amorphous In-Ga-Zn-O (In:Ga:Zn = 4:2:3), Zn atom (bonded to 3 O; to 4 O without the defect; 1.86 Å from the defect) at an O vacancy (charge 0; the missing O was bonded to 1 In, 1 Ga and 1 Zn; nearest metals In at 1.4 Å, Zn at 1.9 Å, Zn at 2.7 Å, Ga at 3.1 Å and In at 3.4 Å) by r²SCAN (remark: such values missed their lab check; a learned potential made the glass; the sign means little, as η is near 1) → ⁶⁷Zn quadrupolar coupling constant C_Q 17.6 MHz, EFG asymmetry parameter η 0.94
dissociation of adsorbed SiH2I into adsorbed SiHI and H on the Co/Si-terminated CoSi(100) surface by optB88-vdW//rev-vdW-DF2 (remark: the same calculation in rev-vdW-DF2 missed its lab check; the top lies below the separated reactants or products) → activation energy (Ea) relative to the adsorbed reactant state 0.24 eV
gas-phase dissociation BCl(NMe3) → B(NMe3) + Cl by B2GP-PLYP-D3(BJ)//ωB97X-D3(BJ) (remark: not checked against measurements) → BDE at 0 K 4.78 eV
slab model of the orthorhombic Pca21 HfO2 (011) surface (free-standing, 16 cation layers), polar c axis, bare surfaces, positive and negative faces defined by the polarization before relaxation by PBEsol on r2SCAN+rVV10 geometries (remark: not checked against measurements) → energy of the parent bulk crystal relative to the bulk monoclinic (P21/c) phase 60.0 meV per cation
amorphous InGaZnO4 of low density (5.53 g/cm³), O atom (bonded to 1 In, 1 Ga and 2 Zn; 3.12 Å from the defect) at interstitial H (charge +1; as a hydroxyl; nearest metals Zn at 2.4 Å, In at 2.6 Å, In at 2.7 Å, Ga at 2.9 Å and In at 3.4 Å) by r²SCAN (remark: not checked against measurements; a learned potential made the glass; includes a lasting rearrangement of the glass; without the cell's charged background, about 0.2 eV higher per unit of positive charge; with the core hole its sign may differ) → O 1s binding energy shift without final-state effects, relative to the O average in the defect-free film 0.03 eV, O 1s binding energy shift in the initial-state approximation, relative to the same atom without the defect 0.02 eV
rutile cell of 8 TiO2 formula units with 1 Ti replaced with Ga and 1 H inserted interstitially, energetically most favorable arrangement found, stress-free (P1), referred to the ideal rutile cell with a ≤ b by PBEsol (remark: not checked against measurements) → lattice constant a 4.544 Å, unit-cell edge length b 4.667 Å, lattice parameter c 2.950 Å, cell volume divided by the number of formula units 31.27 Å^3, maximum lattice angle deviation from 90° 0.8 deg
Zr4Al3 [P6/mmm] by rev-vdW-DF2 → enthalpy of formation at 298 K (harmonic approximation) -0.467 eV/atom
gaseous Si(NCO)2, name: bis(isocyanato)silicon by ωB97X-D3(BJ) → ZPE 0.757 eV, lowest harmonic vibrational wavenumber 52 cm-1, ω_max (harmonic) 2377 cm-1
S replacing Si at the Σ11 (113)[1-10] STGB in fluorite-structure NiSi2, solute coverage of one atom per 0.72 nm² by r²SCAN (remark: not checked against measurements) → ΔE_seg for the lowest-energy segregation site, bulk NiSi2 substitutional reference (negative = attractive) -1.67 eV
gaseous IBr, name: iodine monobromide by ωB97M-V//ωB97X-D3(BJ) (remark: not checked against measurements) → vertical IE 9.72 eV, adiabatic ionization potential 9.68 eV, adiabatic EA 2.58 eV
antipolar ZrO2 (orthorhombic, Pbca, No. 61) with an overall Ge cation-site occupancy of 6.25% and dopants filling consecutive cation planes in sequence parallel to the polar phase's ac plane, variable-cell relaxation to zero stress, Zr30Ge2O64 supercell by r2SCAN+rVV10 → ECN(Ge) 5.8, average bond length of Ge 1.939 Å, ECN(Zr) 6.8, average bond length of Zr 2.146 Å, ECN(O) 3.3, average bond length of O 2.127 Å
5-layer WSe2 with AbA CaC AcA CbC BcB stacking, site order: bottom to top, uppercase = anion by rev-vdW-DF2 (remark: not checked against measurements) → lattice constant (fixed at the monolayer value) 3.299 Å, layer-layer binding energy per vdW interface 22.79 meV Å⁻², electrostatic potential step Δφ across the slab (vacuum above minus below) -0.1 mV, vertical 2D polarization (up is positive) -0.001 pC/m
reaction of SiH2I2 with HCl to form SiH2ClI and HI in the gas phase by ωB97M-V//ωB97X-D3(BJ) → Eckart tunnelling factor κ at 100 °C for the highest TS 1, Eckart tunnelling factor κ at 200 °C for the highest TS 1, Eckart tunnelling factor κ at 300 °C for the highest TS 1, Eckart tunnelling factor κ at 400 °C for the highest TS 1
antipolar o-Hf0.5Zr0.5O2 (Pbca) with 6.25% Al cation substitution compensated by 1.56% vacancies on the O sublattice, epitaxial constraint: polar phase (001), biaxial strain -1%, orientation of lowest energy for this phase, 1 SQS, Hf15Zr15Al2O63 by HSE06 on r2SCAN+rVV10 geometries (remark: not checked against measurements) → calculated band gap (counting any defect levels) 5.39 eV
NiAl (CsCl prototype), Σ5 (310)[001] symmetric tilt GB, Mn on Ni site, solute coverage of one atom per 0.78 nm² by r²SCAN (remark: not checked against measurements; the host has moments that may be an artifact) → free-surface minus interface segregation energy per solute atom (Rice-Wang, negative = embrittling), with the most stable site on either fracture surface -0.69 eV, areal change in separation energy caused by the solute, for the most favorable site on either fracture surface -0.14 J m⁻², free-surface segregation energy ΔE_seg^FS in NiAl, relative to the solute on a substitutional bulk site, for the most stable site on either fracture surface (negative = segregation favored) -1.39 eV
Al7BN8 [Cm], hafnium substitutional on boron, ordered alloy by r2SCAN with HSE06 band edges + a polaron self-interaction correction (remark: such peaks were too low in GaN; this method missed its lab check on levels) → peak photon energy emitted if hole capture by the 0 charge state is radiative 3.41 eV